amorphous Ga-Zn oxide (Ga:Zn = 1:1), Zn atom (with a share of the trapped electrons; neighbours O at 1.95, 1.96 and 2.50 Å; nearest metal Ga at 2.34 Å; 2.27 Å from the defect) at interstitial H (charge -1; as a hydroxyl; nearest metals Zn at 2.2 Å, Zn at 2.3 Å, Zn at 2.4 Å, Zn at 2.5 Å and Zn at 2.8 Å); r²SCAN (remark: not checked against measurements; a learned potential made the glass; metals trap two of the electrons; includes a lasting rearrangement of the glass; without the cell's charged background, about 0.2 eV higher per unit of positive charge; with the core hole its sign may differ); initial-state Zn 1s core-level shift (CLS) from the mean Zn binding energy in the defect-free film: 0.87 eV; initial-state chemical shift of the Zn 1s XPS binding energy from the same atom's defect-free value: 0.84 eV
amorphous InGaZnO$_4$ quenched at 3 K/ps, Zn atom (neighbours O at 1.96, 2.02 and 2.03 Å; H at 1.61 Å; nearest metal Zn at 2.65 Å; 1.61 Å from the defect) at an O vacancy with one H 2.1 Å away (charge -1; as H on metal; the missing O was bonded to 2 In, 1 Ga and 1 Zn; the metals nearest to the vacant site are In at 1.3 Å, In at 2.1 Å, Ga at 2.3 Å, Zn at 2.7 Å and Ga at 3.4 Å); r²SCAN (remark: not checked against measurements; a learned potential made the glass; metals trap two of the electrons, and in HSE06 such forms are almost never as stable as charge +1; without the cell's charged background, about 0.2 eV higher per unit of positive charge; with the core hole its sign may differ); initial-state Zn 1s core-level shift (CLS) from the mean Zn binding energy in the defect-free film: 0.63 eV; initial-state chemical shift of the Zn 1s XPS binding energy from the same atom's defect-free value: 0.53 eV
amorphous mixed oxide of indium, gallium and zinc in the atomic proportions 1:2:1, Zn atom (bonded to 5 O; to 4 O without the defect; 2.87 Å from the defect) at interstitial H (charge +1; as a hydroxyl; nearest metals Ga at 2.4 Å, Ga at 2.5 Å, Zn at 2.9 Å, In at 3.1 Å and Ga at 3.2 Å); r²SCAN (remark: not checked against measurements; a learned potential made the glass; without the cell's charged background, about 0.2 eV higher per unit of positive charge; with the core hole its sign may differ); initial-state Zn 1s core-level shift (CLS) from the mean Zn binding energy in the defect-free film: 0.30 eV; initial-state chemical shift of the Zn 1s XPS binding energy from the same atom's defect-free value: -0.30 eV
amorphous gallium-zinc oxide (5:1 Ga:Zn), Zn atom (bonded to 4 O; to 5 O without the defect; 2.26 Å from the defect) at an O vacancy (charge 0; the missing O was bonded to 2 Ga and 1 Zn; nearest metals Ga at 1.6 Å, Ga at 1.6 Å, Zn at 2.3 Å, Ga at 2.9 Å and Ga at 3.2 Å); r²SCAN (remark: not checked against measurements; a learned potential made the glass; with the core hole its sign may differ); initial-state Zn 1s core-level shift (CLS) from the mean Zn binding energy in the defect-free film: 0.38 eV; initial-state chemical shift of the Zn 1s XPS binding energy from the same atom's defect-free value: 0.60 eV
amorphous In-Zn oxide (In:Zn = 1:2), Zn atom (bonded to 4 O; 3.96 Å from the defect) at an O vacancy (charge 0; the missing O was bonded to 2 In and 1 Zn; nearest metals Zn at 1.6 Å, In at 1.7 Å, In at 1.8 Å, In at 3.3 Å and Zn at 3.6 Å); r²SCAN (remark: not checked against measurements; a learned potential made the glass; with the core hole its sign may differ); initial-state Zn 1s core-level shift (CLS) from the mean Zn binding energy in the defect-free film: 0.19 eV; initial-state chemical shift of the Zn 1s XPS binding energy from the same atom's defect-free value: 0.02 eV
amorphous mixed oxide of indium, gallium and zinc in the atomic proportions 5:1:6, Zn atom (bonded to 4 O; 3.44 Å from the defect) at an O vacancy with one H 2.5 Å away (charge -1; as H on metal; the missing O was bonded to 2 In and 2 Zn; the metals nearest to the vacant site are In at 1.6 Å, In at 1.9 Å, In at 2.5 Å, Zn at 2.5 Å and Zn at 2.8 Å); r²SCAN (remark: not checked against measurements; a learned potential made the glass; it may ionize in a larger cell; metals trap two of the electrons, and in HSE06 such forms are almost never as stable as charge +1; includes a lasting rearrangement of the glass; without the cell's charged background, about 0.2 eV higher per unit of positive charge; with the core hole its sign may differ); initial-state Zn 1s core-level shift (CLS) from the mean Zn binding energy in the defect-free film: 0.03 eV; initial-state chemical shift of the Zn 1s XPS binding energy from the same atom's defect-free value: -0.02 eV
amorphous Ga-Zn oxide (Ga:Zn = 1:2), Zn atom (bonded to 4 O; 3.91 Å from the defect) at interstitial H (charge -1; as a hydroxyl; nearest metals Zn at 2.4 Å, Ga at 2.6 Å, Zn at 2.6 Å, Ga at 2.6 Å and Zn at 3.0 Å); r²SCAN (remark: not checked against measurements; a learned potential made the glass; metals trap two of the electrons, and in HSE06 such forms are almost never as stable as charge +1; without the cell's charged background, about 0.2 eV higher per unit of positive charge; with the core hole its sign may differ); initial-state Zn 1s core-level shift (CLS) from the mean Zn binding energy in the defect-free film: -0.33 eV; initial-state chemical shift of the Zn 1s XPS binding energy from the same atom's defect-free value: -0.30 eV
amorphous In-Ga-Zn oxide (In:Ga:Zn = 4:1:1), Zn atom (bonded to 5 O; 2.55 Å from the defect) at interstitial H (charge +1; as a hydroxyl; nearest metals In at 2.5 Å, Zn at 2.5 Å, In at 2.6 Å, In at 2.8 Å and In at 3.0 Å); r²SCAN (remark: not checked against measurements; a learned potential made the glass; without the cell's charged background, about 0.2 eV higher per unit of positive charge; with the core hole its sign may differ); initial-state Zn 1s core-level shift (CLS) from the mean Zn binding energy in the defect-free film: -0.04 eV; initial-state chemical shift of the Zn 1s XPS binding energy from the same atom's defect-free value: 0.23 eV